Calculated properties

DFT-PBEsol gives SeTe₇Zn₈ (P4̄2m) a density ρ of 5.712 g/cm^3, a nearest-neighbor distance averaged over all atoms of 2.575 Å, a lattice constant a of 6.014 Å, a c-axis length of 12.02 Å and an average distance from the Zn site to its 4 nearest neighbors of 2.604 Å.
r²SCAN+D3(BJ) predicts that In₂Mg₂Se₅ (P3̄m1) has a density ρ of 4.881 g/cm^3, a nearest-neighbor distance averaged over all atoms of 2.596 Å, a lattice constant a of 4.013 Å, a c-axis length of 16.42 Å and an average distance from the In site to its 4 nearest neighbors of 2.595 Å.
DFT-r2SCAN predicts that HgPbSe₂ (P4̄m2) has a density ρ of 6.800 g/cm^3, a nearest-neighbor distance averaged over all atoms of 2.763 Å, an avg. distance from Hg to its 4 NNs of 2.701 Å and an avg. distance from Pb to its 4 NNs of 2.951 Å.
DFT-HSE06 predicts that BrF₂Li (R3̄m) has a density ρ of 3.378 g/cm^3, a nearest-neighbor distance averaged over all atoms of 2.041 Å, a lattice constant a of 3.493 Å, a c-axis length of 17.42 Å and an average distance from the Li site to its 6 nearest neighbors of 2.217 Å.
DFT-r2SCAN gives TaN (Pm-3m) a density ρ of 12.83 g/cm^3, a nearest-neighbor distance averaged over all atoms of 2.115 Å, a lattice constant a of 4.230 Å and an average distance from the Ta site to its 4 nearest neighbors of 2.115 Å. In the lab, TaN (ε, hexagonal, P-62m) shows a density of 13800 kg/m³, or 13.8 g/cm³.
DFT-r2SCAN gives AsAuO₄ (C2/c) a density ρ of 6.054 g/cm^3, a nearest-neighbor distance averaged over all atoms of 1.757 Å, a lattice constant a of 8.062 Å, a lattice constant b of 5.851 Å, a c-axis length of 7.858 Å and a lattice angle β of the conventional cell of 96.27 °.
DFT-r2SCAN predicts that LaNbO₄ (I4₁/a) has a density ρ of 5.782 g/cm^3, a nearest-neighbor distance averaged over all atoms of 1.974 Å, a lattice constant a of 5.406 Å, a c-axis length of 11.62 Å and an average distance from the Nb site to its 4 nearest neighbors of 1.867 Å. Experimentally, LaNbO4 (monoclinic, C2/c) has a density of 5.906 g/cm³ (powder, X-ray density, XRD unit cell).
DFT-PBEsol predicts that Ca₂O₃Zn (P2₁/m) has a density ρ of 4.402 g/cm^3, a nearest-neighbor distance averaged over all atoms of 2.240 Å, a lattice constant a of 5.655 Å, a lattice constant b of 3.247 Å, a c-axis length of 7.955 Å and a lattice angle β of the conventional cell of 91.61 °.